First-principles data

| Crystal | Space group | Method | Result |
|---|---|---|---|
| Ta5W4 | I4/mmm | DFT-r2SCAN | elongation of the equilibrium crystal shape 1.01; ECS flatness 1; area-weighted mean surface energy from the Wulff construction 3.07 J/m2; ΔE$_f$ (5 nm particle) 0.322 eV/atom; Wulff shape sphericity Ψ 0.95 |
| CaHg$_3$Cd$_8$S$_{12}$ (calcium mercury cadmium sulfide) | No. 1 | HSEsol | atomic volume 25.1 Å^3/atom |